[ωB97M-V//r2SCAN+rVV10] a-HfO2 with an OH site density of 6.7 sites/nm², reaction O-H* + Hf(NO3)4 → O-Hf(NO3)3* + HNO3 at a full inhibitor layer of butanethiol (bound by BuSH + OH* → C4H9S* + H2O; 3.3 per nm²), less one molecule per cell,, 1.19 nm² cell (remark: not checked against measurements; a higher saddle may lie on the way; an unconfirmed saddle; one patch of a glass that a learned potential made): energy of the transition state with respect to the separated reactants = -1.39 eV, transition-state energy relative to the adsorbed state = 0.41 eV, change in transition-state energy due to the inhibitor (inhibited − uninhibited, most favorable site on each) = 0.26 eV